DFT results

Within DFT (r2SCAN), Mg2Co4As3P (Amm2) (remark: doubtful) is found to have a Voigt–Reuss–Hill shear modulus of 41.61 GPa, a Young's modulus (Voigt–Reuss–Hill average) of 112.1 GPa, a maximum zone-centre phonon frequency ω_max of the modelled cell of 394.9 cm⁻¹, a mixing enthalpy with respect to I4/mmm MgCo2P2 and I4/mmm MgCo2As2 of 1.425 meV atom⁻¹, a polycrystalline Poisson's ratio ν (Hill average) of 0.348 and a polycrystalline longitudinal elastic wave velocity vl of 5.352 km/s.
Within MACE-MPA-0 (machine-learned potential), La2Fe2Al2C (C2/m) (remark: doubtful: it relaxed to a cell whose proportions differ from the given one's by over 8%) is found to have a Voigt–Reuss–Hill shear modulus of 25.80 GPa, a Young's modulus (Voigt–Reuss–Hill average) of 68.86 GPa, a polycrystalline Poisson's ratio ν (Hill average) of 0.334, a polycrystalline longitudinal elastic wave velocity vl of 4.215 km/s, an aggregate shear-wave velocity VS of 2.102 km/s and an elastic-constant Debye temperature TD of 265.5 K.
Within MACE-MPA-0 (machine-learned potential), Hf4AuGeN2 (P-6m2) is found to have a Voigt–Reuss–Hill shear modulus of 57.66 GPa, a Young's modulus (Voigt–Reuss–Hill average) of 153.3 GPa, a second-order elastic constant C11 of 208.5 GPa, a second-order elastic constant C12 of 96.00 GPa, a second-order elastic constant C13 of 128.3 GPa and a second-order elastic constant C33 of 239.6 GPa.
Ta3Pd (Pm-3n) was studied in DFT (r2SCAN), where its Voigt–Reuss–Hill shear modulus equals 94.65 GPa, its Young's modulus (Voigt–Reuss–Hill average) equals 248.4 GPa, its second-order elastic constant C11 equals 425.3 GPa, its second-order elastic constant C12 equals 118.2 GPa, its second-order elastic constant C44 equals 67.75 GPa and its polycrystalline Poisson's ratio ν (Hill average) equals 0.312.